Q: What does HSE06 ΔSCF give for an O atom (bonded to 3 Hf at 2.10 to 2.12 Å; 5.2 Å into the amorphous HfO2 from the interface) in a stack of HfO2 on the In-terminated (001) face of InP (remark: atoms' shifts narrowly missed their lab check; one small model of the interface)?
A: The oxygen 1s binding energy minus its average over the interior of the amorphous HfO2 layer is 0.45 eV.

Q: What does ωB97X-D3(BJ) give for gaseous Ir(CO)3(NO)⁺ (doublet, cation of: tricarbonyl(nitrosyl)iridium)?
A: The E_ZPE is 0.875 eV.

Task: estimate the PBEsol on HSE06 geometries result for Au at a substitutional site (AuSi) in elemental silicon-I (charge 0, spin 1/2, about C1 symmetry, nucleus: Si with 4 Si at 2.35 to 2.36 Å, 3.81 Å from the atom with the most spin) (remark: not the lowest state that a search found; the ground state is unsure).
Answer: net unpaired spin inside the atomic Voronoi polyhedron 0.032 electrons

Q: What does transition-state theory on r2SCAN+rVV10 give for tetraisopropoxohafnium adsorbed on amorphous Ta2O5 with 4.7 OH per nm² (1.27 nm² cell, gas at 10 Pa) (remark: not checked against measurements; one patch of a glass that a learned potential made; the adsorbed molecule has a nearly broken bond; the slab has a lower form)?
A: The log10 of the equilibrium site occupancy (fraction of sites) by the intact molecule at 250 °C, neglecting reactions is 0.0.

Q: What does PBEsol on r2SCAN+rVV10 geometries give for a shorted FeCAP made of (111)-oriented Pca21 Hf0.5Zr0.5O2 and Ru(0001) electrodes (cation-ordered monodomain film of 6 cation layers, hcp Ru strained to the film lattice, sharp interfaces, P relative to cubic fluorite, top interface with 1/2 excess F per terminal cation, P toward the bottom electrode) (remark: not checked against measurements; includes any change in the interface's reconstruction)?
A: The energy change from the stoichiometric interface (relative to F2 at 0 K, uncorrected) is -3.04 eV per F added.

Q: What does PBEsol (partly with r2SCAN force constants) + T-matrix and Boltzmann transport give for Pt on C's site in 3C-SiC in F-43m (charge +1, 1 unpaired electron, no free-carrier scattering) (remark: the same calculation in r2SCAN missed its lab check on dopants that give free carriers; the defect's scattering is probably a little low; leaves out scattering by the defect's spin or reorientation; from a small supercell, whose images affect the defect strongly; rough, as it relaxed to another structure than r2SCAN's; that move may be an artifact of one k-point; rough, as its distortion may be an artifact of one k-point)?
A: The number density of defects degrading the 300 K lattice thermal conductivity by 10% is 2.3e+18 per cm³ and the number density of defects degrading the 300 K lattice thermal conductivity by 50% is 3.4e+19 per cm³.

Q: What does ωB97X-D3(BJ) give for the gas-phase abstraction Ir(MeCp)(chd) + NH2 → Ir(cyclo[C(CH2)CHCHCHCH])(chd) + NH3 (chd: 1,3-cyclohexadiene)?
A: The Hirshfeld partial charge on the Ir atom of the first product is 0.16 e, the N–H internuclear separation for the new bond in the second-listed product is 1.01 Å, the MBO of the newly formed N–H bond in product 2 is 1.00 and the charge on the nitrogen centre in the second product by Hirshfeld partitioning is -0.33 e.

Task: estimate the r2SCAN+rVV10 result for tetrakis(dimethylamido)hafnium adsorbed on a full inhibitor layer of pyridine (bound by pyridine → C5H4N* + ½ H2; 4.5 per nm²) on TiN (100), bare (simulation cell cross-section 1.78 nm²).
Answer: nearest-neighbor distance from the molecule's N to inhibitor H 2.37 Å, elevation of the precursor's Hf above the highest non-hydrogen atom of the undisturbed layer 3.7 Å and total Bader charge of the adsorbed molecule 0.01 e

Q: What does HSE06 on r2SCAN geometries give for the coherent twin interface on the (111) plane in BN (boron nitride) in F-43m (rotational twin, periodic images 36 Å apart) (remark: not checked against measurements)?
A: The computed energy gap E_g of the pristine crystal (no fault) is 5.789 eV.

Q: What does ωB97M-V//ωB97X-D3(BJ) give for the gas-phase dissociative ionization e⁻ + HfCl4(thf) → HfCl3(thf)⁺ + Cl + 2 e⁻ (thf: tetrahydrofuran) (remark: not checked against measurements)?
A: The thermodynamic threshold (T = 0 K) is 10.53 eV.

Q: What does r2SCAN+rVV10 give for a neutral Ge atom on Si's site in adsorbate-free Ge-terminated Si(001) surface with 2×1 periodicity (periodic surface cell, 2.36 nm²) (remark: this method missed its lab check)?
A: The E_seg, 9th → 2nd layer (negative if favorable) is -0.05 eV, the layer-9-to-layer-3 segregation energy, inter-row position, negative values favour segregation is -0.02 eV, the E_seg, 9th → 3rd layer, under a dimer row (negative if favorable) is 0.02 eV, the fourth-layer segregation energy between the dimer rows, referenced to the ninth layer, negative if favourable is -0.03 eV, the segregation energy from the ninth to the fourth atomic layer (under a dimer row), negative if favourable is 0.02 eV and the layer-9-to-layer-6 segregation energy, negative values favour segregation is 0.00 eV.

Q: What does RPBE//rev-vdW-DF2 give for the surface step Al(C2H5)3Cl* + RuCl(CO)3* → Al(C2H5)2Cl* + Ru(C2H5)Cl(CO)3* on the aluminum-terminated (100) face of RuAl (remark: a pose with a barely broken bond is lower; the barrier may be too low, as DFT didn't follow the whole path; the barrier may be far too high, as the path may not begin at the reactant's lowest pose; an earlier saddle may be higher)?
A: The E_a relative to separately adsorbed reactants is 2.42 eV.